{"formula": "CuAuO2", "sg": "R-3m, No. 166", "xc": "AM05", "N(E) within ~0.2 eV of EF [states/eV per atom]": 0.478, "Fermi velocity averaged over the Fermi surface [10⁵ m/s]": 3.292}
{"formula": "Ga3Ge", "sg": "Pm-3m, No. 221", "xc": "r2SCAN meta-GGA", "remark": "doubtful", "N(E) within ~0.2 eV of EF [states/eV per atom]": 0.337, "Fermi velocity averaged over the Fermi surface [10⁵ m/s]": 12.14}
{"formula": "FePd", "sg": "R-3m", "case": "-2% biaxial strain in the (0001) plane", "experiment": "unstrained FePd (P4/mmm): ordered moment 2.9 μB (for Fe, neutron diffraction)", "xc": "DFT (PBEsol)", "N(E) within ~0.2 eV of EF [states/eV per atom]": 0.755, "Fermi velocity averaged over the Fermi surface [10⁵ m/s]": 4.241, "degree of spin polarisation around EF [%]": -60.31, "highest spin magnetic moment among all atomic sites [μ_B]": 2.794, "ΔE vs. the undeformed cell [meV/atom]": 12.98, "mean in-plane normal stress in the tension-positive convention [GPa]": -8.156}
{"formula": "rock-salt SnAs", "sg": "Fm-3m, No. 225", "xc": "PW91", "N(E) within ~0.2 eV of EF [states/eV per atom]": 0.329, "Fermi velocity averaged over the Fermi surface [10⁵ m/s]": 14.49}
{"formula": "rhombohedral Sb", "case": "at a pressure of 1 GPa", "xc": "DFT (PBEsol)", "remark": "doubtful", "N(E) within ~0.2 eV of EF [states/eV per atom]": 0.084}
{"formula": "MnFe7", "sg": "Cmmm, No. 65", "case": "biaxial ε∥ = -0.5%, (010) plane", "xc": "DFT (PBEsol)", "N(E) within ~0.2 eV of EF [states/eV per atom]": 1.023, "degree of spin polarisation around EF [%]": 45.69, "highest spin magnetic moment among all atomic sites [μ_B]": 2.132, "ΔE vs. the undeformed cell [meV/atom]": 0.755, "mean in-plane normal stress in the tension-positive convention [GPa]": -2.186}
{"formula": "CuPt-ordered Ga2AsSb", "sg": "R3m", "case": "-1.5% uniaxial strain along [0001]", "xc": "DFT (PBE)", "N(E) within ~0.2 eV of EF [states/eV per atom]": 0.030, "ΔE vs. the undeformed cell [meV/atom]": 2.301, "stress along the uniaxial loading direction (positive for tension) [GPa]": -1.579}
{"formula": "Sn2Si2CGe3", "sg": "Amm2", "case": "+1% uniaxial strain along [010]", "xc": "DFT (PBEsol)", "N(E) within ~0.2 eV of EF [states/eV per atom]": 0.189, "ΔE vs. the undeformed cell [meV/atom]": 0.328, "stress along the uniaxial loading direction (positive for tension) [GPa]": 0.627}
{"formula": "ordered Si0.5Ge0.25Sn0.25", "sg": "R3m, No. 160", "case": "biaxial ε∥ = +3%, (10-10) plane", "xc": "DFT (PBE)", "N(E) within ~0.2 eV of EF [states/eV per atom]": 0.082, "ΔE vs. the undeformed cell [meV/atom]": 17.14, "mean in-plane normal stress in the tension-positive convention [GPa]": 3.577}
{"formula": "W2N", "sg": "P-31m, No. 162", "case": "biaxial ε∥ = +1%, (0001) plane", "xc": "r2SCAN meta-GGA", "N(E) within ~0.2 eV of EF [states/eV per atom]": 0.459}
{"formula": "Si2C3", "sg": "Imma, No. 74", "case": "at a pressure of 6 GPa", "xc": "optB86b-vdW", "remark": "doubtful: the k-mesh, or the interpolation on it, may be too coarse", "N(E) within ~0.2 eV of EF [states/eV per atom]": 0.228}
{"formula": "NbN", "sg": "Fm-3m", "xc": "revTPSS", "N(E) within ~0.2 eV of EF [states/eV per atom]": 0.503, "Fermi velocity averaged over the Fermi surface [10⁵ m/s]": 8.023}
{"formula": "HfZr2N3", "sg": "I4/mmm, No. 139", "case": "ε_[001] = +1.6%, uniaxial", "xc": "DFT (PBEsol)", "N(E) within ~0.2 eV of EF [states/eV per atom]": 0.314, "ΔE vs. the undeformed cell [meV/atom]": 4.816, "stress along the uniaxial loading direction (positive for tension) [GPa]": 8.185}
{"formula": "WNbCN", "sg": "P-6m2, No. 187", "case": "in the HfNbCN lattice", "xc": "DFT (PBE)", "N(E) within ~0.2 eV of EF [states/eV per atom]": 0.497, "Fermi velocity averaged over the Fermi surface [10⁵ m/s]": 4.588}
{"formula": "CoNiSi4", "sg": "P4/mmm, No. 123", "case": "ε_[001] = -1%, uniaxial", "xc": "r2SCAN meta-GGA", "N(E) within ~0.2 eV of EF [states/eV per atom]": 0.175}
{"formula": "Cd3Zn3C2Te2", "sg": "Cmm2, No. 35", "xc": "DFT (PBE)", "N(E) within ~0.2 eV of EF [states/eV per atom]": 0.232}